Relaxed structures from a DFT study of Sc on B's site at the coherent twin boundary on (111) in BAs (F-43m); a rotation twin

They can include metastable forms, forms that only their symmetry keeps from distorting, and reference structures, such as a clean host or a free molecule. Many lattices were held, and may come from another functional. Learned potentials proposed many of the starting structures, and made any amorphous part.

A periodic cell with the fault and a point defect at one site (144 As, 143 B and 1 Sc atoms), relaxed in r2SCAN:
288
Lattice="10.1538 -5.8623 0 0 11.7246 0 0 0 33.2042" pbc="T T T"
As 5.084 -2.929 2.041
As 8.469 -2.928 2.04
As 0.006 0.003 2.043
As 3.39 0.003 2.044
As 6.775 0.003 2.043
As 1.698 2.934 2.044
As 5.083 2.934 2.043
As 8.467 2.935 2.041
As 0.006 5.866 2.042
As 3.391 5.865 2.043
As 6.776 5.864 2.041
As 1.7 8.798 2.04
B 6.779 -3.906 2.725
B 1.699 -0.974 2.732
B 5.084 -0.974 2.731
B 8.469 -0.974 2.729
B 0.007 1.957 2.732
B 3.392 1.957 2.732
B 6.776 1.958 2.731
B 1.699 4.889 2.731
B 5.085 4.888 2.731
B 8.469 4.889 2.731
B 0.008 7.823 2.725
B 3.392 7.82 2.729
As 6.786 -3.904 4.79
As 1.704 -0.97 4.802
As 5.089 -0.973 4.8
As 8.474 -0.97 4.797
As 0.012 1.96 4.801
As 3.396 1.96 4.801
As 6.782 1.961 4.8
As 1.702 4.893 4.8
As 5.089 4.892 4.8
As 8.473 4.892 4.801
As 0.012 7.828 4.79
As 3.397 7.824 4.797
B 8.475 -4.88 5.491
B 6.784 -1.954 5.478
B 3.396 -1.949 5.488
B 1.705 0.984 5.49
B 5.09 0.983 5.488
B 8.481 0.988 5.478
B 0.011 3.915 5.488
B 3.396 3.916 5.488
B 6.782 3.915 5.489
B 5.096 6.85 5.478
B 1.7 6.851 5.478
B 0.012 9.779 5.491
As 6.791 -1.955 7.541
As 8.49 0.989 7.542
As 1.702 6.859 7.541
As 5.101 6.858 7.541
As 8.481 -4.88 7.563
As 3.398 -1.946 7.557
As 1.708 0.986 7.558
As 5.098 0.98 7.555
As 0.014 3.916 7.557
As 3.398 3.925 7.555
As 6.785 3.918 7.558
As 0.014 9.785 7.563
B 5.095 -2.917 8.245
B 3.399 0.005 8.246
B 6.813 -0.005 8.205
B 1.704 2.941 8.246
B 5.093 2.941 8.242
B 0.021 5.872 8.245
B 3.402 5.903 8.205
B 8.479 -2.927 8.25
B 0.02 0.012 8.264
B 8.478 2.941 8.251
B 6.785 5.872 8.25
B 1.704 8.807 8.25
As 5.097 -2.918 10.343
As 8.481 -2.931 10.347
As 3.397 0.004 10.337
As 6.828 -0.014 10.274
As 1.701 2.941 10.336
As 5.088 2.938 10.334
As 8.482 2.944 10.347
As 0.022 5.874 10.343
As 3.401 5.921 10.274
As 6.79 5.874 10.347
As 1.701 8.811 10.347
As 0.038 0.023 10.366
B 5.141 0.937 10.926
B 3.382 3.984 10.926
B 6.793 -1.954 11.039
B 3.4 -1.948 11.044
B 8.484 0.987 11.034
B 0.012 3.919 11.044
B 6.777 3.913 11.027
B 1.704 6.861 11.039
B 5.096 6.855 11.034
B 8.487 -4.883 11.054
B 1.733 1.001 11.095
B 0.015 9.793 11.054
As 5.309 0.709 12.922
As 3.268 4.243 12.922
As 8.501 -4.893 13.129
As 6.816 -2.011 13.123
As 10.151 -1.953 13.121
As 8.51 0.983 13.114
As 6.763 3.905 13.094
As 1.666 6.909 13.123
As 5.106 6.879 13.114
As 0.013 9.809 13.129
As 3.384 9.768 13.121
As 1.852 1.069 13.19
B 6.817 -3.931 13.815
B 5.125 -1.096 13.812
B 8.467 -0.978 13.816
B 1.714 -0.924 13.819
B 0.057 1.947 13.819
B 6.811 1.902 13.773
B 5.053 4.948 13.773
B 8.462 4.886 13.819
B 1.613 4.988 13.812
B 3.386 7.823 13.815
B 0.003 7.87 13.815
Sc 4.223 2.438 14.174
As 10.126 -3.917 15.901
As 5.059 -0.999 15.899
As 8.445 -0.994 15.893
As 6.739 1.917 15.895
As 10.129 1.947 15.894
As 1.664 4.881 15.899
As 5.029 4.878 15.895
As 8.442 4.874 15.891
As 3.362 7.811 15.893
As 6.751 7.799 15.894
As 1.671 10.728 15.901
As 3.241 1.871 16.288
B 8.436 -2.948 16.597
B 6.747 -0.03 16.594
B 10.127 -0.008 16.594
B 8.432 2.925 16.585
B 6.749 5.84 16.585
B 3.347 5.859 16.594
B 10.135 5.852 16.594
B 1.664 8.78 16.597
B 5.057 8.774 16.594
B 3.352 -0.102 16.698
B 5.032 2.906 16.668
B 1.587 2.954 16.698
As 8.434 -2.942 18.675
As 3.362 -0.068 18.74
As 6.746 -0.017 18.671
As 10.125 -0.01 18.674
As 1.622 2.946 18.739
As 5.067 2.926 18.712
As 8.433 2.919 18.667
As 6.744 5.844 18.667
As 10.129 5.848 18.668
As 3.358 5.851 18.671
As 1.669 8.775 18.674
As 5.053 8.774 18.674
B 6.743 -1.971 19.363
B 10.099 -1.949 19.408
B 1.663 0.96 19.376
B 5.055 0.953 19.374
B 8.435 0.967 19.36
B 3.353 3.902 19.374
B 6.756 3.9 19.383
B 10.13 3.894 19.357
B 1.664 6.825 19.363
B 5.054 6.822 19.36
B 8.437 6.826 19.357
B 3.361 9.721 19.408
As 6.747 -1.966 21.437
As 1.668 0.963 21.443
As 5.059 0.963 21.443
As 8.439 0.967 21.435
As 3.364 3.9 21.443
As 6.756 3.9 21.447
As 10.133 3.895 21.432
As 1.671 6.826 21.437
As 5.057 6.825 21.435
As 8.44 6.827 21.432
As 10.116 -1.956 21.461
As 3.364 9.739 21.462
B 10.129 -3.918 22.129
B 5.056 -0.993 22.131
B 8.431 -0.982 22.14
B 3.364 1.942 22.125
B 6.751 1.944 22.129
B 10.133 1.943 22.124
B 1.668 4.875 22.131
B 5.059 4.875 22.129
B 8.446 4.876 22.13
B 3.365 7.792 22.139
B 6.749 7.804 22.123
B 1.671 10.731 22.129
As 10.137 -3.918 24.196
As 5.062 -0.987 24.197
As 8.44 -0.982 24.202
As 3.369 1.945 24.194
As 6.755 1.945 24.196
As 10.138 1.945 24.193
As 1.677 4.877 24.198
As 5.062 4.877 24.196
As 8.449 4.878 24.196
As 3.37 7.8 24.202
As 6.754 7.807 24.193
As 1.676 10.737 24.196
B 8.445 -2.939 24.885
B 3.37 -0.009 24.884
B 6.752 -0.007 24.891
B 10.138 -0.008 24.885
B 1.677 2.922 24.884
B 5.063 2.923 24.884
B 8.448 2.923 24.885
B 3.371 5.85 24.891
B 6.756 5.854 24.885
B 10.14 5.854 24.888
B 1.678 8.783 24.885
B 5.062 8.783 24.885
As 8.452 -2.937 26.975
As 3.375 -0.006 26.975
As 6.759 -0.005 26.979
As 10.145 -0.005 26.975
As 1.683 2.925 26.975
As 5.068 2.925 26.974
As 8.452 2.925 26.975
As 3.376 5.855 26.979
As 6.76 5.857 26.975
As 10.145 5.856 26.976
As 1.683 8.787 26.976
As 5.068 8.787 26.975
B 10.146 -3.913 27.669
B 5.068 -0.982 27.669
B 8.453 -0.982 27.669
B 3.376 1.949 27.668
B 6.761 1.95 27.669
B 10.146 1.949 27.669
B 1.684 4.879 27.669
B 5.069 4.879 27.669
B 8.453 4.88 27.669
B 3.377 7.811 27.669
B 6.761 7.811 27.669
B 1.684 10.742 27.668
As 10.15 -3.911 29.734
As 5.073 -0.98 29.734
As 8.458 -0.98 29.734
As 3.381 1.951 29.734
As 6.765 1.952 29.734
As 10.15 1.951 29.734
As 1.688 4.882 29.734
As 5.074 4.882 29.734
As 8.458 4.882 29.734
As 3.381 7.814 29.734
As 6.765 7.813 29.734
As 1.689 10.744 29.734
B 6.767 -1.956 30.421
B 10.151 -1.957 30.421
B 1.69 0.975 30.421
B 5.074 0.975 30.421
B 8.459 0.975 30.421
B 3.382 3.906 30.421
B 6.767 3.906 30.422
B 10.151 3.906 30.421
B 1.69 6.837 30.421
B 5.074 6.837 30.421
B 8.459 6.837 30.421
B 3.382 9.768 30.421
As 8.463 -4.886 32.49
As 3.386 -1.954 32.489
As 6.771 -1.954 32.49
As 1.693 0.977 32.49
As 5.078 0.977 32.49
As 8.463 0.977 32.49
As 0.002 3.908 32.489
As 3.385 3.908 32.49
As 6.77 3.908 32.489
As 1.694 6.839 32.49
As 5.078 6.839 32.49
As 0.001 9.77 32.49
B 5.079 -2.931 33.177
B 8.465 -2.931 33.176
B 0.002 0 33.178
B 3.387 0 33.179
B 6.771 0.001 33.178
B 1.694 2.931 33.178
B 5.079 2.931 33.178
B 8.463 2.932 33.177
B 0.002 5.863 33.177
B 3.387 5.862 33.178
B 6.772 5.862 33.177
B 1.695 8.795 33.176

A periodic cell with the fault and a point defect at one site (144 As, 143 B and 1 Sc atoms), relaxed in r2SCAN:
288
Lattice="10.1538 -5.8623 0 0 11.7246 0 0 0 33.2042" pbc="T T T"
As 8.459 -2.933 2.039
As 3.381 -0.002 2.043
As 6.766 -0.002 2.042
As 10.151 -0.002 2.039
As 1.689 2.929 2.043
As 5.073 2.929 2.043
As 8.457 2.93 2.04
As 3.381 5.86 2.043
As 6.766 5.86 2.04
As 10.15 5.86 2.042
As 1.69 8.792 2.039
As 5.073 8.792 2.039
B 10.151 -3.91 2.73
B 5.074 -0.979 2.73
B 8.459 -0.979 2.728
B 3.382 1.952 2.732
B 6.766 1.952 2.73
B 10.151 1.953 2.722
B 1.689 4.883 2.731
B 5.074 4.883 2.73
B 8.458 4.883 2.729
B 3.382 7.816 2.728
B 6.766 7.815 2.722
B 1.689 10.746 2.73
As 10.15 -3.91 4.8
As 5.074 -0.979 4.8
As 8.459 -0.979 4.796
As 3.381 1.953 4.801
As 6.767 1.953 4.8
As 10.151 1.953 4.786
As 1.688 4.884 4.8
As 5.074 4.885 4.8
As 8.457 4.883 4.797
As 3.382 7.816 4.796
As 6.766 7.815 4.786
As 1.689 10.746 4.799
B 6.767 -1.961 5.479
B 10.15 -1.955 5.488
B 1.689 0.976 5.489
B 5.074 0.976 5.489
B 8.464 0.977 5.479
B 3.382 3.908 5.489
B 6.767 3.907 5.488
B 10.15 3.902 5.48
B 1.685 6.842 5.479
B 5.078 6.842 5.48
B 8.454 6.839 5.48
B 3.382 9.769 5.488
As 6.771 -1.963 7.544
As 8.467 0.975 7.544
As 10.146 3.899 7.545
As 1.684 6.846 7.544
As 5.078 6.847 7.545
As 8.449 6.837 7.545
As 10.15 -1.955 7.557
As 1.684 0.973 7.558
As 5.079 0.973 7.557
As 3.381 3.913 7.558
As 6.766 3.907 7.557
As 3.381 9.769 7.557
B 5.077 -2.928 8.247
B 8.46 -2.937 8.247
B 3.382 -0.004 8.248
B 6.788 -0.014 8.216
B 1.686 2.932 8.248
B 5.077 2.932 8.248
B 8.457 2.926 8.247
B 10.13 5.849 8.218
B 0.001 5.862 8.247
B 3.381 5.886 8.217
B 6.761 5.862 8.247
B 1.686 8.796 8.248
As 5.079 -2.929 10.344
As 8.459 -2.938 10.344
As 3.382 -0.008 10.341
As 6.799 -0.019 10.29
As 1.683 2.934 10.341
As 5.08 2.933 10.341
As 8.458 2.925 10.344
As 10.121 5.843 10.292
As 0.003 5.863 10.344
As 3.382 5.898 10.291
As 6.762 5.864 10.344
As 1.685 8.795 10.345
B 6.773 -1.959 11.043
B 10.148 -1.954 11.044
B 1.644 0.949 10.972
B 5.121 0.949 10.97
B 8.466 0.973 11.042
B 6.769 3.908 11.043
B 10.145 3.903 11.043
B 3.382 3.961 10.971
B 1.689 6.845 11.043
B 5.075 6.846 11.043
B 8.452 6.835 11.043
B 3.382 9.766 11.043
As 1.417 0.819 12.997
As 5.353 0.813 12.993
As 3.38 4.229 12.994
As 6.799 -1.995 13.125
As 10.15 -1.955 13.117
As 8.509 0.968 13.125
As 6.768 3.907 13.117
As 10.121 3.869 13.125
As 8.411 6.83 13.125
As 1.672 6.885 13.125
As 5.092 6.884 13.125
As 3.383 9.768 13.117
B 10.073 -3.915 13.814
B 5.119 -1.046 13.814
B 8.464 -0.981 13.818
B 6.845 1.947 13.814
B 10.152 1.954 13.82
B 8.454 4.88 13.817
B 1.653 4.956 13.815
B 5.109 4.954 13.814
B 3.382 7.821 13.818
B 6.768 7.814 13.82
B 1.647 10.682 13.814
Sc 3.389 1.956 13.878
As 10.145 -3.914 15.902
As 5.082 -0.982 15.902
As 8.464 -0.982 15.896
As 6.773 1.948 15.902
As 10.152 1.952 15.9
As 1.691 4.891 15.903
As 5.074 4.891 15.902
As 8.455 4.881 15.896
As 3.383 7.82 15.896
As 6.767 7.814 15.9
As 1.684 10.742 15.902
As 3.38 1.952 16.309
B 8.458 -2.934 16.597
B 6.772 -0.005 16.593
B 10.151 -0.001 16.597
B 8.46 2.929 16.596
B 3.382 5.867 16.594
B 6.768 5.861 16.596
B 10.147 5.858 16.594
B 1.689 8.791 16.597
B 5.075 8.791 16.597
B 3.382 -0.059 16.677
B 1.64 2.958 16.677
B 5.122 2.957 16.675
As 8.457 -2.93 18.676
As 3.383 -0.047 18.727
As 6.77 -0.003 18.67
As 10.149 -0.001 18.675
As 8.463 2.932 18.675
As 1.651 2.953 18.727
As 5.115 2.952 18.726
As 3.383 5.863 18.67
As 6.772 5.862 18.675
As 10.151 5.86 18.67
As 1.692 8.788 18.675
As 5.075 8.788 18.675
B 8.461 -4.885 19.362
B 6.765 -1.957 19.362
B 10.127 -1.941 19.402
B 1.686 0.972 19.371
B 5.081 0.972 19.371
B 8.459 0.978 19.362
B 3.383 3.913 19.371
B 6.793 3.921 19.401
B 1.689 6.836 19.362
B 5.078 6.835 19.362
B 3.383 9.74 19.402
B 0.001 9.768 19.362
As 8.462 -4.886 21.436
As 6.767 -1.955 21.436
As 1.689 0.974 21.441
As 5.079 0.974 21.44
As 8.46 0.976 21.436
As 3.384 3.91 21.441
As 1.691 6.836 21.436
As 5.077 6.837 21.436
As 0.001 9.769 21.436
As 10.139 -1.948 21.458
As 6.782 3.914 21.457
As 3.384 9.753 21.458
B 10.15 -3.908 22.13
B 5.076 -0.982 22.129
B 8.452 -0.974 22.137
B 3.384 1.953 22.124
B 6.771 1.954 22.129
B 1.688 4.885 22.13
B 5.079 4.885 22.129
B 8.47 4.888 22.137
B -0.001 7.815 22.124
B 3.384 7.804 22.137
B 6.769 7.815 22.124
B 1.692 10.743 22.13
As 10.152 -3.91 24.197
As 5.076 -0.979 24.197
As 8.455 -0.975 24.2
As 3.384 1.953 24.193
As 6.769 1.952 24.196
As 1.691 4.885 24.197
As 5.076 4.885 24.196
As 8.466 4.886 24.2
As -0.001 7.815 24.193
As 3.384 7.809 24.2
As 6.769 7.815 24.193
As 1.691 10.745 24.197
B 8.46 -2.932 24.885
B 0.001 0 24.89
B 3.383 -0.002 24.884
B 6.766 0 24.89
B 10.152 -0.001 24.885
B 1.691 2.93 24.884
B 5.076 2.93 24.884
B 8.461 2.93 24.885
B 3.384 5.858 24.89
B 6.77 5.861 24.885
B 1.692 8.79 24.885
B 5.076 8.79 24.885
As 8.459 -2.933 26.975
As 3.383 -0.001 26.974
As 6.766 -0.001 26.978
As 10.152 -0.001 26.975
As 1.691 2.93 26.974
As 5.075 2.93 26.974
As 8.46 2.93 26.975
As 3.383 5.86 26.978
As 6.767 5.861 26.975
As 10.153 5.861 26.977
As 1.69 8.792 26.975
As 5.075 8.792 26.975
B 10.152 -3.909 27.668
B 5.075 -0.979 27.669
B 8.46 -0.978 27.668
B 3.383 1.953 27.668
B 6.767 1.953 27.669
B 10.152 1.953 27.669
B 1.69 4.884 27.669
B 5.076 4.884 27.669
B 8.46 4.884 27.668
B 3.383 7.815 27.668
B 6.768 7.815 27.669
B 1.691 10.746 27.668
As 10.152 -3.909 29.733
As 5.075 -0.978 29.734
As 8.46 -0.978 29.733
As 3.383 1.953 29.734
As 6.767 1.953 29.734
As 10.152 1.953 29.733
As 1.69 4.884 29.734
As 5.075 4.884 29.734
As 8.459 4.884 29.733
As 3.382 7.816 29.733
As 6.767 7.815 29.734
As 1.69 10.746 29.733
B 6.767 -1.955 30.421
B 10.152 -1.955 30.421
B 1.69 0.976 30.421
B 5.075 0.976 30.421
B 8.459 0.976 30.421
B 3.383 3.907 30.421
B 6.767 3.907 30.421
B 10.152 3.907 30.42
B 1.69 6.838 30.421
B 5.075 6.838 30.421
B 8.46 6.838 30.421
B 3.383 9.77 30.421
As 6.767 -1.955 32.489
As 10.152 -1.956 32.488
As 1.69 0.976 32.489
As 5.074 0.976 32.49
As 8.459 0.976 32.489
As 3.382 3.907 32.49
As 6.766 3.907 32.488
As 10.151 3.907 32.489
As 1.69 6.838 32.489
As 5.074 6.838 32.489
As 8.459 6.838 32.489
As 3.382 9.77 32.488
B 8.46 -2.932 33.176
B 3.382 -0.001 33.178
B 6.767 -0.001 33.178
B 10.152 -0.002 33.176
B 1.69 2.93 33.178
B 5.074 2.93 33.178
B 8.458 2.93 33.176
B 3.382 5.861 33.178
B 6.767 5.86 33.176
B 10.151 5.861 33.177
B 1.69 8.793 33.176
B 5.074 8.793 33.176

A periodic cell with the fault and a point defect at one site (144 As, 143 B and 1 Sc atoms), relaxed in r2SCAN:
288
Lattice="10.1538 -5.8623 0 0 11.7246 0 0 0 33.2042" pbc="T T T"
As 10.147 -5.858 2.042
As 5.069 -2.926 2.039
As 8.455 -2.926 2.04
As 3.378 0.004 2.042
As 6.762 0.004 2.042
As 10.146 0.003 2.04
As 1.685 2.935 2.042
As 5.07 2.935 2.042
As 8.453 2.935 2.039
As 3.377 5.866 2.042
As 6.762 5.867 2.04
As 1.684 8.797 2.04
B 6.761 -3.901 2.724
B 10.146 -3.903 2.73
B 1.685 -0.973 2.73
B 5.069 -0.973 2.73
B 8.453 -0.973 2.73
B 3.377 1.958 2.731
B 6.761 1.958 2.731
B 10.143 1.957 2.724
B 1.684 4.889 2.73
B 5.07 4.89 2.73
B 8.453 4.89 2.727
B 3.376 7.821 2.727
As 6.756 -3.896 4.789
As 10.14 -3.901 4.799
As 5.065 -0.97 4.8
As 8.448 -0.97 4.8
As 3.372 1.961 4.8
As 6.756 1.96 4.8
As 10.136 1.959 4.789
As 1.679 4.892 4.799
As 5.066 4.893 4.798
As 8.448 4.892 4.795
As 3.371 7.824 4.795
As 1.679 10.753 4.798
B 8.442 -4.874 5.477
B 6.756 -1.945 5.49
B 10.14 -1.946 5.488
B 1.679 0.983 5.487
B 5.064 0.984 5.489
B 8.447 0.983 5.49
B 3.372 3.916 5.487
B 6.757 3.916 5.487
B 10.139 3.909 5.477
B 1.672 6.851 5.477
B 5.069 6.852 5.477
B 3.372 9.777 5.487
As 10.131 3.907 7.54
As 1.667 6.858 7.54
As 5.066 6.859 7.54
As 8.432 6.851 7.54
As 3.37 -1.946 7.556
As 6.754 -1.94 7.562
As 10.136 -1.945 7.557
As 1.67 0.98 7.554
As 5.06 0.986 7.557
As 8.441 0.982 7.562
As 3.37 3.925 7.554
As 6.754 3.916 7.556
B 5.064 -2.918 8.249
B 8.444 -2.922 8.249
B 3.369 0.005 8.245
B 10.137 0.01 8.249
B 1.675 2.941 8.241
B 5.065 2.941 8.245
B 8.443 2.935 8.249
B 3.367 5.903 8.204
B 6.747 5.872 8.244
B 10.109 5.857 8.204
B 1.673 8.807 8.244
B 6.749 0.011 8.263
As 5.067 -2.914 10.346
As 8.44 -2.919 10.346
As 3.371 0.003 10.336
As 10.132 0.012 10.346
As 1.681 2.938 10.333
As 5.067 2.94 10.336
As 8.441 2.931 10.346
As 10.094 5.848 10.272
As 3.367 5.921 10.272
As 6.747 5.874 10.341
As 1.671 8.807 10.341
As 6.73 0.022 10.364
B 1.627 0.937 10.925
B 3.386 3.984 10.925
B 10.145 -1.949 11.026
B 6.756 3.919 11.043
B 10.129 3.908 11.038
B 8.438 6.849 11.032
B 1.672 6.854 11.032
B 5.064 6.861 11.038
B 3.368 9.776 11.043
B 6.753 -1.932 11.053
B 5.035 1 11.094
B 8.434 0.979 11.053
As 1.459 0.709 12.92
As 3.501 4.244 12.92
As 6.756 -1.915 13.128
As 8.421 0.969 13.128
As 0.006 3.905 13.093
As 6.772 3.909 13.12
As 10.107 3.851 13.122
As 8.412 6.845 13.113
As 1.662 6.879 13.113
As 5.103 6.908 13.122
As 3.385 9.768 13.12
As 4.917 1.069 13.188
B 10.111 -3.96 13.772
B 6.765 -3.854 13.813
B 8.46 -0.976 13.818
B 5.054 -0.924 13.818
B 6.711 1.946 13.818
B 10.105 1.931 13.813
B 1.716 4.948 13.772
B 8.455 4.884 13.814
B 5.156 4.987 13.811
B 3.382 7.822 13.814
B 1.644 10.628 13.811
Sc 2.548 2.437 14.171
As 6.793 -3.915 15.892
As 5.098 -0.996 15.9
As 8.481 -0.988 15.89
As 0.03 1.917 15.894
As 6.796 1.946 15.9
As 1.74 4.878 15.894
As 5.105 4.881 15.897
As 8.477 4.869 15.892
As 0.018 7.799 15.892
As 3.407 7.811 15.892
As 1.71 10.726 15.898
As 3.528 1.871 16.286
B 5.104 -2.945 16.595
B 8.49 -2.937 16.584
B 6.788 -0.011 16.593
B 8.486 2.914 16.595
B 0.02 5.84 16.584
B 3.421 5.859 16.592
B 6.795 5.855 16.593
B 1.712 8.774 16.593
B 0.021 11.694 16.592
B 3.416 -0.102 16.697
B 1.736 2.906 16.666
B 5.181 2.954 16.697
As 8.489 -2.944 18.666
As 3.407 -0.068 18.739
As 6.793 -0.014 18.667
As 1.702 2.926 18.711
As 5.147 2.946 18.739
As 8.489 2.921 18.673
As 0.025 5.844 18.666
As 3.411 5.851 18.669
As 6.798 5.852 18.673
As 1.715 8.774 18.673
As 5.1 8.775 18.673
As 0.022 11.708 18.669
B 8.487 -4.896 19.359
B 6.792 -1.969 19.356
B 1.713 0.953 19.372
B 5.105 0.96 19.375
B 8.485 0.964 19.356
B 0.013 3.901 19.382
B 3.415 3.902 19.372
B 6.823 3.913 19.407
B 1.714 6.822 19.359
B 5.104 6.825 19.362
B 3.407 9.721 19.407
B 0.026 9.754 19.362
As 8.483 -4.895 21.434
As 6.79 -1.967 21.431
As 1.709 0.963 21.441
As 5.101 0.963 21.442
As 8.483 0.965 21.431
As 0.013 3.901 21.446
As 3.405 3.9 21.441
As 1.712 6.825 21.434
As 5.098 6.826 21.435
As 0.022 9.759 21.435
As 6.807 3.906 21.46
As 3.405 9.739 21.46
B 6.789 -3.92 22.122
B 5.097 -0.993 22.128
B 8.476 -0.986 22.128
B 0.017 1.944 22.128
B 3.404 1.943 22.124
B 6.793 1.944 22.128
B 1.709 4.875 22.128
B 5.1 4.875 22.129
B 8.492 4.88 22.138
B 0.02 7.804 22.122
B 3.404 7.792 22.138
B 1.712 10.732 22.129
As 6.785 -3.917 24.192
As 1.707 -0.987 24.196
As 5.094 -0.988 24.195
As 8.474 -0.984 24.195
As 0.014 1.946 24.195
As 3.4 1.945 24.193
As 6.787 1.945 24.195
As 1.707 4.877 24.195
As 5.093 4.877 24.196
As 8.483 4.88 24.201
As 0.015 7.807 24.192
As 3.399 7.8 24.201
B 8.475 -2.939 24.883
B 0.017 -0.006 24.89
B 3.399 -0.009 24.882
B 6.783 -0.008 24.886
B 1.706 2.923 24.883
B 5.092 2.922 24.882
B 8.477 2.924 24.884
B 0.013 5.854 24.883
B 3.398 5.85 24.89
B 6.785 5.855 24.884
B 1.706 8.783 24.884
B 5.091 8.783 24.884
As 5.086 -2.937 26.974
As 8.47 -2.937 26.974
As 0.01 -0.005 26.977
As 3.394 -0.006 26.973
As 6.778 -0.005 26.975
As 1.701 2.926 26.973
As 5.086 2.925 26.973
As 8.471 2.926 26.974
As 0.009 5.857 26.974
As 3.393 5.855 26.977
As 6.778 5.857 26.974
As 1.701 8.787 26.974
B 6.778 -3.913 27.668
B 1.701 -0.982 27.668
B 5.085 -0.982 27.667
B 8.47 -0.982 27.667
B 0.008 1.95 27.668
B 3.393 1.949 27.666
B 6.778 1.949 27.667
B 1.7 4.88 27.668
B 5.086 4.88 27.668
B 8.47 4.881 27.668
B 0.008 7.811 27.668
B 3.393 7.811 27.668
As 6.773 -3.91 29.733
As 1.696 -0.98 29.733
As 5.08 -0.979 29.732
As 8.465 -0.98 29.732
As 0.003 1.952 29.733
As 3.388 1.952 29.732
As 6.773 1.952 29.733
As 1.695 4.883 29.733
As 5.08 4.883 29.733
As 8.465 4.883 29.733
As 0.003 7.814 29.733
As 3.388 7.814 29.733
B 8.464 -4.887 30.42
B 3.387 -1.956 30.42
B 6.772 -1.956 30.42
B 1.695 0.975 30.42
B 5.08 0.975 30.42
B 8.464 0.975 30.42
B 0.003 3.906 30.42
B 3.387 3.906 30.42
B 6.772 3.907 30.42
B 1.695 6.837 30.42
B 5.079 6.838 30.42
B 0.003 9.769 30.42
As 8.46 -4.884 32.489
As 3.382 -1.953 32.488
As 6.767 -1.953 32.488
As 10.152 -1.954 32.488
As 1.691 0.978 32.489
As 5.075 0.978 32.489
As 8.459 0.978 32.488
As 3.383 3.909 32.489
As 6.767 3.909 32.488
As 10.152 3.909 32.488
As 1.69 6.84 32.489
As 5.075 6.84 32.488
B 10.151 -5.861 33.177
B 5.074 -2.929 33.175
B 8.46 -2.929 33.176
B 3.382 0.001 33.177
B 6.767 0.001 33.177
B 10.151 0 33.176
B 1.69 2.932 33.177
B 5.074 2.932 33.177
B 8.458 2.933 33.175
B 3.382 5.863 33.177
B 6.766 5.864 33.176
B 1.689 8.795 33.176
